Calculated properties

(NF4)(HF2) [I-4m2] by r2SCAN meta-GGA -> mean atomic volume 12.9 Å^3/atom
LiInBr2 [I-42d] by r2SCAN meta-GGA -> computed bandgap 2.80 eV
Sn(BF4)F [P-1] by r2SCAN meta-GGA -> E_form -2.80 eV atom⁻¹
Nb4C3S [P3m1] by PBEsol with the coupling to phonons -> Sommerfeld constant γ 12.09 mJ/(mol K²)
Ba2ZnBr6 [Fm-3m] by r2SCAN meta-GGA -> mean atomic volume 30.0 Å^3/atom
ordered ThSb0.5P0.5 [R-3m] by phonons alone in PBEsol, at 300 K -> electron λ_mfp(300 K) 10.7 nm
LaRh3Si2 [P6/mmm] by r2SCAN meta-GGA -> E_form -1.07 eV atom⁻¹
AgHg2NbF6 [P-31m] by vdW-DF3-opt2 -> D_calc 7.34 g/cm3, formation energy with respect to competing phases 9 meV/atom, total DOS at the Fermi energy 0.08 per eV per atom